Computed values

Ni4O8U (space group C2/m) by r2SCAN+U => max. atomic moment 1.82 μB, μ_0M 0.15 T, energy gain of the FM state over the most stable alternative spin configuration -85 meV per magnetic atom
BaF4Fe (space group Cmc21) by r2SCAN+U => theoretical lowest direct bandgap 3.35 eV
Cr2NaO4Rb (space group R-3m) by r2SCAN+U => average volume per atom 11.6 Å^3/atom
BrIIn2 (space group Amm2) by r2SCAN+rVV10 => magnetic moment 0.00 μB/atom